At the r²SCAN level, an H atom (of a hydroxyl; nearest O at 0.986 and 1.70 Å; its O has Ga at 1.90 Å (which has 4 O), Ga at 2.15 Å (6 O), In at 2.59 Å (5 O)) at interstitial H (charge +1; as a hydroxyl; nearest metals Ga at 2.3 Å, Ga at 2.7 Å, In at 2.7 Å, Ga at 2.8 Å and Ga at 2.9 Å) in amorphous In-Ga mixed oxide with a molar In-to-Ga ratio of 1:2 (remark: such values missed their lab check, which had only other elements; a learned potential made the glass; includes a lasting rearrangement of the glass) shows a C_Q (e²qQ/h) of ²H of 0.227 MHz and a η (EFG) of 0.09. At the LAK on r²SCAN geometries level, an H atom (of a hydroxyl; nearest O at 0.983 and 1.73 Å; its O has Ga at 2.02 Å (which has 6 O), Zn at 2.11 Å (3 O), Zn at 2.12 Å (4 O)) at interstitial H (charge -1; as a hydroxyl; nearest metals Zn at 2.2 Å, Zn at 2.3 Å, Ga at 2.4 Å, Ga at 2.5 Å and Zn at 2.6 Å) in amorphous Ga-Zn oxide (Ga:Zn = 1:1) (remark: such values missed their lab check, which had only other elements; a learned potential made the glass; metals trap two of the electrons; includes a lasting rearrangement of the glass) shows a C_Q (e²qQ/h) of ²H of 0.229 MHz and a η (EFG) of 0.08. According to HSE06 on r²SCAN geometries, an H atom (neighbours Zn at 1.73 Å (which has 3 O), In at 1.90 Å (4 O); nearest O at 2.63 and 2.94 Å) at an O vacancy with one H 2.3 Å away (charge +1; as H on metal; the missing O was bonded to 1 In, 1 Ga and 1 Zn; the metals nearest to the vacant site are In at 2.1 Å, Zn at 2.4 Å, Ga at 3.3 Å, In at 3.5 Å and Zn at 3.7 Å) in amorphous InGaZnO4 of low density (5.24 g/cm³) (remark: such values missed their lab check, which had only other elements; a learned potential made the glass; includes a lasting rearrangement of the glass) has a C_Q (e²qQ/h) of ²H of 0.051 MHz and a η (EFG) of 0.44. According to LAK on r²SCAN geometries, an H atom (of a hydroxyl; nearest O at 0.972 and 2.21 Å; its O has Ga at 2.01 Å (which has 5 O), In at 2.18 Å (6 O), In at 2.38 Å (6 O)) at interstitial H (charge +1; as a hydroxyl; nearest metals Ga at 2.5 Å, In at 2.6 Å, In at 2.8 Å, In at 2.8 Å and In at 3.1 Å) in amorphous indium gallium zinc oxide with an atomic ratio of In:Ga:Zn = 2:3:1 (remark: such values missed their lab check, which had only other elements; a learned potential made the glass) has a C_Q (e²qQ/h) of ²H of 0.276 MHz and a η (EFG) of 0.09. According to r²SCAN, an H atom (neighbours Ga at 1.68 Å (which has 4 O), In at 2.17 Å (4 O); nearest O at 2.59 and 2.62 Å) at an O vacancy holding two H (charge +2; as one H on metal and a hydroxyl; the missing O was bonded to 2 In and 1 Ga; nearest metals Ga at 1.8 Å, In at 2.3 Å, In at 2.4 Å, Zn at 3.4 Å and Zn at 3.7 Å) in amorphous indium gallium zinc oxide with an atomic ratio of In:Ga:Zn = 5:1:6 (remark: such values missed their lab check, which had only other elements; a learned potential made the glass) has a C_Q (e²qQ/h) of ²H of 0.060 MHz and a η (EFG) of 0.20. According to HSE06 on r²SCAN geometries, an H atom (neighbours Ga at 1.77 Å (which has 4 O), In at 2.14 Å (5 O), In at 2.30 Å (6 O); nearest O at 2.39 and 2.44 Å) at interstitial H (charge -1; as H on metal; nearest metals Ga at 1.8 Å, In at 2.1 Å, In at 2.3 Å, In at 3.0 Å and Ga at 3.3 Å) in amorphous In-Ga oxide (In:Ga = 1:1) (remark: such values missed their lab check, which had only other elements; a learned potential made the glass; usually not the lowest form at this charge) has a C_Q (e²qQ/h) of ²H of 0.034 MHz and a η (EFG) of 0.78. According to LAK on r²SCAN geometries, an H atom (neighbours Zn at 1.68 Å (which has 3 O), Zn at 1.72 Å (4 O); nearest O at 2.66 and 2.70 Å) at interstitial H (charge -1; as H on metal; nearest metals Zn at 1.7 Å, Zn at 1.7 Å, Zn at 3.1 Å, Zn at 3.1 Å and Zn at 3.3 Å) in amorphous indium gallium zinc oxide with an atomic ratio of In:Ga:Zn = 1:3:6 (remark: such values missed their lab check, which had only other elements; a learned potential made the glass; usually not the lowest form at this charge; the sign means little, as η is near 1) has a C_Q (e²qQ/h) of ²H of 0.041 MHz and a η (EFG) of 0.98.